Within PBE0-D3(BJ) on r²SCAN+rVV10 geometries, the reaction Si-O + H2S → Si-SH + H-O of one molecule with one Si-O bond in a-HfSiO4 (reacting bond 1.61 Å long, chosen for low transition-state and product energies, attacked atom Si bonded to 4 O, leaving atom O bonded to 1 Si and 1 Hf, angle 137° to the bond) (remark: a learned potential made the glass; the highest of 2 saddles; the attacked bond doesn't fully break; a higher saddle may lie on the way) is found to have a calculated gap of the cell at Γ (at the transition state) of 5.59 eV. An O atom (bonded to 1 In and 2 Ga; 3.45 Å from the defect) at an O vacancy holding one H (charge -1; as H on metal; the missing O was bonded to 1 In and 2 Ga; nearest metals Ga at 1.3 Å, Ga at 2.0 Å, In at 2.2 Å, Ga at 3.5 Å and Ga at 3.6 Å) in amorphous indium gallium oxide with an atomic In:Ga ratio of 1:5 was studied in r²SCAN (remark: such values missed their lab check; a learned potential made the glass; metals trap two of the electrons, and in HSE06 such forms are almost never as stable as charge +1), where its quadrupole coupling C_Q of ¹⁷O equals 4.49 MHz and its field-gradient asymmetry η equals 0.84. reconstructed rutile TiO2(110) after fluorination, with terminal and bridging F and 2.6 O nm⁻² each replaced by 2 F (cell area 1.15 nm²) was studied in r²SCAN+rVV10 (remark: a rebuilt layer, which a real surface needn't reach; sensitive to the slab's thickness), where its mean Bader charge before the modification (lifted surface Ti bonded to 1 F of the added atoms) equals 2.36 e, its mean Bader charge after the modification (lifted surface Ti bonded to 1 F of the added atoms) equals 2.41 e, its mean length of the intact back bonds to F, O before the modification (lifted surface Ti bonded to 1 F of the added atoms) equals 1.933 Å and its mean length of the intact back bonds to F, O after the modification (lifted surface Ti bonded to 1 F of the added atoms) equals 1.948 Å. cubic ZnS (F-43m) with Al at 3.12% of the Zn positions and a dopant density of 8.0 × 10²⁰ /cm³ (regularly spaced neutral dopants, constrained to the pristine r2SCAN cell, no SO coupling) was studied in r²SCAN (remark: not checked against measurements), where its band velocity relative to the undoped band's (corrected for the array's band folding, at the Fermi surface) equals 0.99, its spectral weight kept by the unfolded band (at the Fermi surface) equals 98 %, its share of the band on Al (at the Fermi surface) equals 2.1 % and its share of the band on the replaced atom before doping (at the Fermi surface) equals 1.4 %. Within PBEsol, P hopping between interstitial positions in cubic yttrium oxide (path: the lowest for long-range travel, charge -1) (remark: a rival form or path lies close; not checked against measurements) is found to have a lowest principal value of the saddle's elastic dipole less the ground state's orientation average (positive if it expands the crystal) of -4.0 eV, a middle principal value of the saddle's elastic dipole less the ground state's orientation average (positive if it expands the crystal) of 1.4 eV and a highest principal value of the saddle's elastic dipole less the ground state's orientation average (positive if it expands the crystal) of 13.0 eV. Bi on Si's site in α-quartz SiO2 (space group P3221) (charge 0, spin 1/2, about C1 symmetry, nucleus: O with 1 Si at 1.61 Å and 1 Bi at 2.02 Å, 3.38 Å from the atom with the most spin) was studied in DD-PBE0 on HSE06 geometries, where its isotropic ¹⁷O hyperfine coupling a equals -56.5 MHz, its axial ¹⁷O hyperfine coupling b (A∥ = a + 2b) equals -18.6 MHz, its quadrupole coupling eQVzz/h of ¹⁷O equals -6.01 MHz and its net spin on the atom (in its Voronoi cell) equals 0.098 electrons. An N atom (in C11H24HfN3; bonded to 2 C and Hf; N-C 1.45 Å, N-Hf 2.03 Å) of reacted HfCp(NMe2)3 (turned into C11H24HfN3 (with H from the slab, on O)) on β-Si3N4(0001) (6.0 OH/nm², 6.0 NH/nm²) (coverage = 0.67/nm2) was studied in HSE06 ΔSCF on r²SCAN+rVV10 geometries (remark: not checked against measurements; the surface is metastable, as it has a lower form; other products may be lower), where its core-level N 1s binding-energy shift (relative to N bonded to 2 C and Hf in gaseous HfCp(NMe2)3, a mean over 3 such atoms) equals 0.06 eV. Within RPBE on rescaled r²SCAN geometries, a free-standing 0.71 nm thick (111) film of Ag (space group Fm-3m) (3 atomic layers, with 6.9 F atoms/nm² adsorbed in an ordered layer on the top face, 300 K, current along [1-21]) (remark: not checked against measurements) is found to have a ballistic conductance per width of 6.26 G₀/nm, a ballistic conductance per cross-sectional area of 0.665 ×10¹⁵ S/m², a ratio to the bulk's ballistic conductance per area of 0.802, a ratio to the bulk's conductivity (at the same constant relaxation time) of 0.640 and a ratio to the clean film's ballistic conductance (along the same crystal direction) of 0.766. gaseous V(OiPr) (name: isopropoxovanadium) was studied in G0W0@ωB97X-D3(BJ)//ωB97X-D3(BJ) (remark: not checked against measurements), where its binding energy of occupied level 7 (counted from the highest, with levels of like energy grouped) equals 13.3 eV, its binding energy of occupied level 8 (counted from the highest, with levels of like energy grouped) equals 13.8 eV, its binding energy of occupied level 9 (counted from the highest, with levels of like energy grouped) equals 14.6 eV, its binding energy of occupied level 10 (counted from the highest, with levels of like energy grouped) equals 15.2 eV, its binding energy of occupied level 11 (counted from the highest, with levels of like energy grouped) equals 15.9 eV and its binding energy of occupied level 12 (counted from the highest, with levels of like energy grouped) equals 19.0 eV. Within binary-encounter-Bethe (BEB) theory on G0W0 levels//ωB97X-D3(BJ), gaseous ZrMeF (name: fluoro(methyl)zirconium) (remark: not checked against measurements; a ground state's spin is unsure) is found to have a peak total electron-impact ionization cross section of 10.4 Å² and an electron energy at the peak of the ionization cross section of 70 eV. Within PBEsol on r²SCAN geometries, the recoil ejection of H from the surface of Si(111), with one H on each top Si atom, then modified (added HCl: 0.9 per nm²) (kick along the outward normal to the H atom, which has 1 H-Si bond to the surface and is outermost, 1.15 nm² cell at 0 K) (remark: the same calculation in r2SCAN missed its lab check on differences between elements' cohesive energies) is found to have a frozen-atom removal energy (to take neutral H far away with every atom frozen) of 3.47 eV. Within r²SCAN+rVV10, a free-standing (001) film of 6 cation layers cut from monoclinic (P21/c) HfO2 (2×1 cell, bare, doped with 2 Lu for Hf and 1 O vacancy per 53 Å² cell, dopants in the middle layers) (remark: not checked against measurements; the k-mesh can miss a band edge; 4f levels left out) is found to have an ionisation energy (face with the higher vacuum level) of 7.41 eV, an ionisation energy (face with the lower vacuum level) of 7.22 eV, an electron affinity (face with the higher vacuum level) of 3.77 eV, an electron affinity (face with the lower vacuum level) of 3.58 eV and a calculated band gap (counting any surface states) of 3.6 eV. The band of the rock of CH3 bonded to three Ru (the lower in wavenumber of 2 such; one mode per cell) at the reacting site after the step AlMe2(OiPr) → AlMe(OiPr)* + Me* on Ru(0001) (clean) (simulation cell of 1.0 nm²) was studied in PBEsol (remark: not checked against measurements; the product may have lower forms), where its infrared intensity (per cell, field normal to the surface) equals 0.0 km/mol. Within HSE06 on r²SCAN geometries, an O atom (bonded to 2 Ga and 1 Zn; 3.46 Å from the defect) at interstitial H (charge +1; as a hydroxyl; nearest metals Ga at 2.4 Å, Ga at 2.4 Å, Ga at 2.8 Å, Zn at 3.0 Å and Ga at 3.1 Å) in a-In–Ga–Zn–O with cation ratio In:Ga:Zn = 1:4:1 (remark: such values missed their lab check; a learned potential made the glass; the sign means little, as η is near 1) is found to have a quadrupole coupling C_Q of ¹⁷O of 4.37 MHz. Within LAK on r²SCAN geometries, an O atom (bonded to 1 In and 2 Ga at 1.85 to 2.32 Å) in a-In–Ga–Zn–O with cation ratio In:Ga:Zn = 3:2:1 (quenched structure 6, no defects) (remark: such values missed their lab check; a learned potential made the glass; the sign means little, as η is near 1) is found to have a quadrupole coupling C_Q of ¹⁷O of 4.41 MHz. The reaction HCl(g) → HCl(surface, split or whole) on rearranged form of hydroxylated tetragonal SrTiO3(001), SrO-ended, with OH that bridge two Sr and lattice OH, after adsorbing 5.0 HCl per nm² (1.21 nm² cell) was studied in rev-vdW-DF2//r²SCAN+rVV10 (remark: not checked against measurements; a rebuilt layer, which a real surface needn't reach), where its mean reaction energy (from zero up to this coverage) equals -1.62 eV and its mean reaction energy (from 3.3 per nm² up to this coverage) equals -1.36 eV. The etch step (*Ge)2(*GeH)SiH + HCl(g) → (*Ge)(*GeH)SiHCl + *GeH (HCl breaking the Si-Ge back bond) on Si0.5Ge0.5(100)(2×1) with two H per dimer (one on each atom) (at the silicon atom that originally has one 1.49 Å Si-H bond and 2.38, 2.39 and 2.45 Å Si-Ge bonds, losing the 2.38 Å bond, 1.22 nm² per cell) was studied in HSE06-D3(BJ)//r²SCAN+rVV10 (remark: its k-points omit Γ, so the gap may be too wide; one random arrangement of the alloy), where its calculated gap of the thin slab with its surface states (before the step) equals 2.07 eV, its highest occupied level of the slab (before the step, relative to vacuum) equals -5.27 eV, its lowest unoccupied level of the slab (before the step, relative to vacuum) equals -3.20 eV, its calculated gap of the thin slab with its surface states (at the transition state) equals 2.07 eV and its calculated gap of the thin slab with its surface states (with the products adsorbed) equals 2.16 eV. A pair made of a S substitutional on N and an Al vacancy in w-aluminum nitride (global-minimum configuration found for each charge state) was studied in DD-r²SCAN (remark: not checked against measurements), where its relaxation volume (charge -2, Fermi level at the valence band top) equals 11.9 Å³, its relaxation volume (charge -2, Fermi level at the conduction band bottom) equals -2.1 Å³, its slope of the formation energy with tensile biaxial strain in the (001) plane (charge -2, Fermi level at the valence band top) equals -498 meV/%, its slope of the formation energy with tensile strain under uniaxial stress along [100] (charge -2, Fermi level at the valence band top, minimum over orientations) equals -192 meV/% and its slope of the formation energy with tensile strain under uniaxial stress along [100] (charge -2, Fermi level at the valence band top, maximum over orientations) equals -170 meV/%. Within HSE06 + transition-state theory with r²SCAN prefactors, hydrogen interstitial defect in a-In-Ga-O, In/Ga = 1/1 (structure 2, 180 atoms per cell) (remark: a learned potential made the glass; the activation energy is too high, to judge by measurements) is found to have a log10 of the defect's diffusivity in cm²/s (charge +1, at 100 °C) of -18.2 and a log10 of the defect's diffusivity in cm²/s (charge +1, at 200 °C) of -14.6. Within TASK, an O vacancy with added H near the interface of orthorhombic Hf0.5Zr0.5O2(100) on amorphous SiO2 (d = 3.0 Å from interface 1, in the o-Hf0.5Zr0.5O2 region) (remark: one site in one model; a metastable level in HSE06; the passivant doesn't stay bonded at the defect; a nearby site is lower; a lower state of another sort isn't counted; its depth differs with its charge; the same calculation in HSE06 missed its lab check) is found to have a transition level above valence band of orthorhombic Hf0.5Zr0.5O2 (+3/+2) of 4.22 eV. The P–vacancy pair (E center) in diamond-cubic germanium (overall spin moment 1 μB when the defect charge is 0, 0 μB when it is -1) was studied in HISS (remark: the spin is unsure; this method missed its lab check), where its transition level above valence band (0/-1) equals 0.40 eV and its transition level below conduction band (0/-1) equals 0.66 eV. Within r²SCAN, an O atom (bonded to 2 Ga and 1 Zn; 3.93 Å from the defect) at an O vacancy holding one H (charge +1; as H on metal; the missing O was bonded to 3 Ga; nearest metals Ga at 1.9 Å, Ga at 2.0 Å, Ga at 2.1 Å, Ga at 3.0 Å and Ga at 3.5 Å) in amorphous gallium zinc oxide with an atomic Ga:Zn ratio of 5:1 (remark: not checked against measurements; a learned potential made the glass; without the cell's charged background, about 0.2 eV higher per unit of positive charge; with the core hole its sign may differ) is found to have an initial-state O 1s binding-energy shift (relative to its element's mean in the defect-free film) of 0.32 eV and an initial-state O 1s binding-energy shift (relative to the same atom without the defect) of 0.07 eV. Within transition-state theory with Eckart tunneling on PW6B95-D3(BJ)//ωB97X-D3(BJ), the gas-phase ligand-exchange reaction Ta(CH3)3Cl2 + SiCl(CH3)3 → Ta(CH3)2Cl3 + Si(CH3)4 (remark: not checked against measurements) is found to have a log10 of the rate constant in cm³ molecule⁻¹ s⁻¹ (100 °C, high-pressure limit) of -38.2, a log10 of the rate constant in cm³ molecule⁻¹ s⁻¹ (200 °C, high-pressure limit) of -33.5, a log10 of the rate constant in cm³ molecule⁻¹ s⁻¹ (300 °C, high-pressure limit) of -30.4 and a log10 of the rate constant in cm³ molecule⁻¹ s⁻¹ (400 °C, high-pressure limit) of -28.2. Within r²SCAN, tungsten carbide (space group P-6m2) (WC-type, equal tensile stress in all directions) (remark: past the first instability in r2SCAN) is found to have a stiffness of the softest long-wavelength acoustic wave (at 12% mean linear strain) of 54.6 GPa. Within BEEF-vdW on rev-vdW-DF2 geometries, an ordered monolayer of the thiol C8H18S (R-SH → RS* + ½ H2, R = octyl) on bare NiAl(110) (3.46 molecules per nm², 2 per cell) (remark: not checked against measurements) is found to have a reaction energy per molecule (from the uncoated surface and the gas, negative if favourable) of -1.28 eV and a work function of the uncoated surface of 4.91 eV. Within rev-vdW-DF2, Mo in place of one Ti atom 0.6 Å below the Si/Ti-terminated C54-TiSi2(131) surface (axes a < b < c) (remark: this method missed its lab check on pure metals) is found to have a substitution energy (Mo taken from solid Mo, Ti returned to solid Ti) of 0.16 eV and a segregation energy (from the like site 4.6 Å deep, negative if this site is favored) of -0.06 eV. Within rev-vdW-DF2, HCl on Al/Co-terminated CoAl(110) in the presence of preadsorbed hydrogen (6.6 × 10¹⁴ atoms/cm²) (A = 0.91 nm²) is found to have a Cl-H bond length within the adsorbate of 1.33 Å. Within ωB97M-V//ωB97X-D3(BJ) (ωB97X-V for some structures), the gas-phase reaction of Ru(C6H6) with GeH4 giving the oxidative-addition product RuH(C6H6)(GeH3) (remark: this method missed its lab check on transition metals' reaction enthalpies) is found to have a reaction enthalpy at 298 K of -170.6 kJ/mol, a Gibbs energy of reaction at 100 °C and 1 bar of -119.9 kJ/mol, a Gibbs energy of reaction at 200 °C and 1 bar of -105.7 kJ/mol, a Gibbs energy of reaction at 300 °C and 1 bar of -91.5 kJ/mol and a Gibbs energy of reaction at 400 °C and 1 bar of -77.5 kJ/mol. Within r²SCAN, a freestanding 0.21 nm thick membrane with (01-12) surface orientation, made of Pt2Al3 (space group P-3m1) (3-atomic-layer film with current flowing along [01-1-1] at 300 K) (remark: not checked against measurements) is found to have a ballistic conductance per width of 0.771 G₀/nm, a ballistic conductance per cross-sectional area of 0.283 ×10¹⁵ S/m², a ratio to the bulk's ballistic conductance per area of 0.642 and a ratio to the bulk's conductivity (at the same constant relaxation time) of 0.331. Within r²SCAN on HSE06 geometries, a pair made of an Al substitutional on Zr and an interstitial H atom in monoclinic zirconia (space group P21/c) (charge +1, spin 1/2, about C1 symmetry, nucleus: Al with 6 O at 1.88 to 2.17 Å, part of the defect, 2.95 Å from the atom with the most spin) (remark: a lower, rearranged state exists; the isotropic part lacks core polarization) is found to have an isotropic ²⁷Al hyperfine coupling a of -0.95 MHz and an axial ²⁷Al hyperfine coupling b (A∥ = a + 2b) of 0.51 MHz. An In atom (with a share of the trapped electrons; neighbours O at 2.07, 2.18, 2.41, 2.46 and 2.55 Å; nearest metal In at 2.94 Å; 3.82 Å from the defect) at interstitial H (charge -1; as a hydroxyl; nearest metals Zn at 2.5 Å, Zn at 2.5 Å, Zn at 2.5 Å, Zn at 2.8 Å and Ga at 3.2 Å) in a-In–Ga–Zn–O with cation ratio In:Ga:Zn = 1:1:4 was studied in r²SCAN (remark: such values missed their lab check, which had only other elements; a learned potential made the glass; it may ionize in a larger cell; metals trap two of the electrons, and in HSE06 such forms are almost never as stable as charge +1), where its quadrupole coupling C_Q of ¹¹⁵In equals -353 MHz and its field-gradient asymmetry η equals 0.55. the gas-phase protolysis ZrCl4 + CH3CH2OH → Zr(CH3CH2O)Cl3 + HCl was studied in PBE0-D3(BJ)//ωB97X-D3(BJ) (remark: the same calculation in ωB97M-V missed its lab check on transition metals' reaction enthalpies), where its reaction enthalpy at 298 K equals -6.1 kJ/mol.